Computed values

[LAK on r²SCAN+rVV10 geometries] Hf-substituted 2H-MoS2 (P63/mmc, 4.17% of Mo replaced, N_Hf = 7.7×10²⁰ cm⁻³), bulk layered structure, periodically repeated neutral impurities, r2SCAN+rVV10 lattice of the pure host, spin-orbit coupling not included (remark: not checked against measurements; its carriers just fill a band of the ordered array, and might be free in a random alloy): energy of the conduction valley at K relative to the band edge (undoped host) = 0.039 eV, change on doping in the energy of the conduction valley at K relative to the band edge = 0.023 eV
[LAK on r²SCAN+rVV10 geometries] 2H-MoTe2 (P63/mmc) with N on 6.25% of the Te sites (1.6×10²¹ cm⁻³), bulk layered crystal, periodic array of neutral dopants, at the undoped r2SCAN+rVV10 lattice, no spin-orbit coupling (remark: not checked against measurements): energy of the conduction valley at K relative to the band edge (undoped host) = 0.172 eV, depth of the valence valley at K below the valence band edge (undoped host) = 0.025 eV